According to rev-vdW-DF2, the reaction 1/2 [RhCl(PF3)2]2(g) + 1/2 HCHO(g) → Rh(s) + 2 PF3(g) + 1/2 CO(g) + HCl(g) (remark: this method missed its lab check, putting depositions too far uphill) has a reaction energy from total electronic energies of 1.26 eV, a reaction free energy ΔG(T = 200 °C, pi = 1 bar for each gas) of -0.80 eV, a reaction free energy ΔG(T = 300 °C, pi = 1 bar for each gas) of -1.18 eV and a reaction free energy ΔG(T = 400 °C, pi = 1 bar for each gas) of -1.56 eV.
At the rev-vdW-DF2 level, the reaction Ru(cod)(CO)3(g) + 8 HCOOH(g) → Ru(s) + 19 CO(g) + 14 H2(g) (cod: 1,5-cyclooctadiene) (remark: this method missed its lab check, putting depositions too far uphill) shows a reaction energy from total electronic energies of 22.66 eV, a reaction free energy ΔG(T = 200 °C, pi = 1 bar for each gas) of 2.76 eV, a reaction free energy ΔG(T = 300 °C, pi = 1 bar for each gas) of -0.59 eV and a reaction free energy ΔG(T = 400 °C, pi = 1 bar for each gas) of -3.96 eV.